Calculations on ordered MgCuP₀.₅As₀.₅ (space group P6̄m2, No. 187) with DFT-LDA yield a theoretical band gap of 0.00 eV.

With HSE06+D3(BJ), we obtain for O (oxygen) (space group P4₁2₁2, No. 92) a theoretical band gap of 3.88 eV.